Calculated properties

DFT-r2SCAN predicts that missing O atom with H added, near the boundary of amorphous ZrO2 on amorphous SiO2 (within non-crystalline ZrO2, 0.3 Å from interface no. 1) (remark: one site in one model; the passivant doesn't stay bonded at the defect; includes a wider rearrangement of the stack; the same calculation in HSE06 missed its lab check) has a defect level (+3/+1) above E_V of a-ZrO2 of 1.94 eV.
HISS predicts that an O vacancy with added F near the interface of amorphous ZrO2 on amorphous Al2O3 (0.1 Å into the amorphous Al2O3 from interface 1) (remark: one site in one model; the glass itself may hold the carrier; the defect moves or rebonds away from this site; includes a wider rearrangement of the stack; the same calculation in HSE06 missed its lab check) has a defect level (+1/-1) above E_V of a-ZrO2 of 5.28 eV.